formula; system; functional; remark; result
a-SiO2 with an areal fluorine density of 4.1×10¹⁴ cm⁻²; "etch step (*O)SiF3 + H(g) → *O• + SiHF3(g) (H• breaking the last Si-O back bond, from the Si side; once the site has reacted with 2 HF), at a site where one Si atom starts bonded to F at 1.56, F at 1.57, F at 1.57, O at 1.60 Å, 1.45 nm² cell"; transition-state theory on RPBE//r²SCAN+rVV10; "r2SCAN+rVV10 missed its lab check on barriers; one patch of a glass that a learned potential made; one site of one small amorphous model; other bonds change too; semilocal DFT tends to lower or remove radicals' barriers; the surface is metastable, as it has a lower form"; "log10 of the reaction rate per free site (s⁻¹) from the gas at 1 Torr and 25 °C -28.4; log10 of the reaction rate per free site (s⁻¹) from the gas at 1 Torr and 250 °C -14.0; log10 of the reaction rate per free site (s⁻¹) from the gas at 1 Torr and 600 °C -6.4"
Ge(110), with one H on each top Ge atom; etch step (*Ge)(*GeH)2GeH + NH3(g) → (*GeH)2GeH(NH2) + *GeH (NH3 breaking the Ge-Ge back bond), 1.36 nm² cell; transition-state theory on HSE06-D3(BJ)//r²SCAN+rVV10; r2SCAN+rVV10 missed its lab check on barriers; "log10 of the reaction rate per free site in s⁻¹ from the gas phase at 1 Torr and 25 °C -18.5; log10 of the reaction rate per free site in s⁻¹ from the gas phase at 1 Torr and 250 °C -9.5; log10 of the reaction rate per free site in s⁻¹ from the gas phase at 1 Torr and 600 °C -4.6; log10(k/s⁻¹) for barrier crossing from the adsorbed state at 25 °C -12.3"